First-principles data

Within r²SCAN on HSE06 geometries, a defect pair of Hf incorporated on the Zr sublattice and Mg incorporated on the Zr sublattice in monoclinic zirconium dioxide (P2$_{1}$/c) (charge -1, spin 1/2, about C1 symmetry, nucleus: Zr with 7 O at 2.05 to 2.26 Å, 4.73 Å from the atom with the most spin) (remark: this charge is never the stable one; the isotropic part lacks core polarization; in a test radical the isotropic part was over 25% off the all-electron value) is found to have a ⁹¹Zr anisotropic hyperfine coupling constant b (A∥ = a + 2b) of -0.96 MHz.